Calculated properties

Crystal  Symmetry  Theory  K$_{0}$ [GPa]
orthorhombic Ti$_{2}$WN$_{4}$  Cmmm  DFT (r2SCAN)  226
trigonal GdMg$_{3}$Mo$_{6}$O$_{15}$N  P3m1  r2SCAN+U  149